Computed values

| Formula | System | Functional | Remark | Result |
|---|---|---|---|---|
| the reaction HCHO* → HCO* + H* on Mo(110) precovered with 8.9 Cl per nm² | 1.12 nm² cell | r2SCAN+rVV10//rev-vdW-DF2 | not checked against measurements; the layer rearranges into a higher form than its reference, and a lower one may exist | surface reaction energy ΔE, each adsorbate in its own cell -0.22 eV |
| otherwise clean Si$_{0.5}$Ge$_{0.5}$(001)-(2×1) coherently strained to Si (−2.0% strain) | reaction SiH2CH3* → SiH2* + CH3* (decomposition of an adsorbed fragment; the group's CH3 moves to a surface Si atom that is two bonds from its site, and its Si atom bonds to a surface Ge atom that is two bonds from its site) at the two atoms of one dimer (Si-SiH2CH3 and Si-H), 2.36 nm² slab cell | r2SCAN+rVV10 | not checked against measurements; a state with two lone dangling bonds may have a lower, spin-polarized form; one random arrangement of the alloy; the reference surface relaxed to a lower form | E$_{rxn}$ -0.14 eV |
| nitrogen loss from adsorbed HfHNCl (HfHNCl* → HfHCl* + N*) on the Hf/N-terminated HfN(100) slab | - | RPBE//rev-vdW-DF2 | this method puts whole depositions too far uphill | surface reaction energy ΔE, each adsorbate in its own cell 2.55 eV |
| reaction CH* → C* + H* on Si-terminated tetragonal WSi2(112) precovered with 12.1 O per nm² | simulation cell of 1.24 nm² in the surface plane | rev-vdW-DF2 | not checked against measurements; the surface itself rearranges; the layer rearranges into a higher form than its reference, and a lower one may exist; may include a further rebuilding of the surface | surface reaction energy ΔE, each adsorbate in its own cell 0.69 eV |
| reaction Ta((CH3)3CN)(N(CH3)2)3(NH)* → Ta((CH3)3CN)(N(CH3)2)2(NH)* + N(CH3)2* on N-terminated ε-TaN(10-11) | - | optB88-vdW//rev-vdW-DF2 | this method puts whole depositions too far uphill | surface reaction energy ΔE, each adsorbate in its own cell -1.45 eV |
| Ru(10-10) at a terrace loading of 1.1 Cl/nm² | etch step *RuOCl + *Cl → RuOCl2(g) (the Ru is an adatom, and takes Cl from the terrace), lateral cell area of 0.92 nm² | RPBE//r2SCAN+rVV10 | not checked against measurements; its electronic state is in doubt; r2SCAN+rVV10's magnetism here may be an artefact | reaction energy with the adsorbed products as the final state 0.42 eV |
| SiH$_4$* + Cl* → SiH$_3$* + HCl* on Ir(111) (7.8 Cl/nm² precoverage) | simulation cell of 1.03 nm² in the surface plane | RPBE//rev-vdW-DF2 | not checked against measurements; a pose with a barely broken bond is lower; an adsorbed state may be short-lived; only a state on top of the layer, and a chemisorbed one may have been missed; it may split as it lands; a bond is so stretched that an adsorbate may be little more than its pieces; the layer rearranges into a higher form than its reference, and a lower one may exist; the search may have missed a lower arrangement of the layer | surface reaction energy ΔE, each adsorbate in its own cell -1.13 eV |
| reaction AlH2(Cp)* → AlH(Cp)* + H* on Al-terminated NiAl(100) | - | rev-vdW-DF2 | this method puts whole depositions too far uphill; an adsorbate's ring lies on the surface, and has nearly left its metal | surface reaction energy ΔE, each adsorbate in its own cell -0.07 eV |
| the reaction Zr(CH3NCH2)(N(CH3)2)* → Zr(N(CH3)2)* + CH3NCH2* on Al-terminated D023-ZrAl3(110) | - | rev-vdW-DF2 | this method puts whole depositions too far uphill | surface reaction energy ΔE, each adsorbate in its own cell 0.96 eV |
| the reaction CH3OH* + F* → CH3O* + HF* on Pt(111) | - | rev-vdW-DF2 | not checked against measurements | surface reaction energy ΔE, each adsorbate in its own cell 0.01 eV |
| the reaction HCOOH* → COOH* + H* on Rh(211) precovered with 1.7 (EtCp) per nm² | 1.78 nm² cell | r2SCAN+rVV10//rev-vdW-DF2 | not checked against measurements; the slab's lower magnetic state isn't used | surface reaction energy ΔE, each adsorbate in its own cell -0.77 eV |
| reaction MoH2Cp2* → MoH2(Cp)* + (Cp)* on Mo/Si-terminated tetragonal MoSi2(110) | - | r2SCAN+rVV10//rev-vdW-DF2 | this method puts whole depositions too far uphill | surface reaction energy ΔE, each adsorbate in its own cell -0.41 eV |